Formula  Space group  System  Functional  Remark  Result
Ga4AlP3Sb2  No. 160  on the lattice of Ga4AlAs3Sb2  r²SCAN  -  lowest zone-center optical phonon frequency (negative if imaginary) 42.70 cm-1
Ta2ZrMoP4  P3m1  -  PBEsol  doubtful  phonon-limited basal-plane resistivity at room temperature 45.81 uOhm cm; 300 K lattice-scattering resistivity along c 107.5 uOhm cm; electron-phonon coupling constant λ 0.188; electron mean free path at room temperature 7.455 nm
HfCuPd3Zn  No. 160  -  N12  -  computed Eg 0.00 eV
InGeGaTe3  I4mm  -  LDA  -  volume 26.1 Å^3/atom
NbCoSi  No. 216  +4.5% uniaxial strain along [111], other dimensions held  PBEsol  -  computed lowest direct band-gap energy E_dir 0.991 eV
Zn4SSeTe2  No. 121  -  PBEsol  doubtful  static εr 11.1
Au2AgAl  No. 65  -  PBEsol  -  volume 16.4 Å^3/atom
MgNi2Al  No. 123  -  PBEsol  -  volume 12.5 Å^3/atom
GeSi7  No. 38  -  r²SCAN  -  computed lowest direct band-gap energy E_dir 0.852 eV
Nb2MoRh  No. 225  -  PET-OMAD-S (machine-learned potential)  -  G_Hill 67.74 GPa; Hill Young's modulus EH 183.7 GPa; C11 291.1 GPa; C12 174.0 GPa; C44 74.67 GPa; ν_VRH 0.356
Ca2AuNi2  No. 71  -  PET-OMat-S (machine-learned potential)  -  G_Hill 27.48 GPa; Hill Young's modulus EH 72.93 GPa; ν_VRH 0.327; vL (polycrystal) 4.000 km/s; transverse wave speed cT in a polycrystalline solid 2.028 km/s; elastic-constant Debye temperature TD 251.0 K
Y4CNO2  No. 139  -  MACE-MPA-0 (machine-learned potential)  -  lowest zone-center optical phonon frequency (negative if imaginary) 161.4 cm-1